Q: What does r2SCAN+D4 give for BiAsO3 [Pna21]?
A: The volume is 15.3 Å³ per atom.